First-principles data

r²SCAN+rVV10//rev-vdW-DF2 run on AlHF* dissociation to AlH* + F* at the (0001) surface of ruthenium (remark: the same calculation in rev-vdW-DF2 missed its lab check) finished: activation energy (Ea) relative to the adsorbed reactant state = 2.08 eV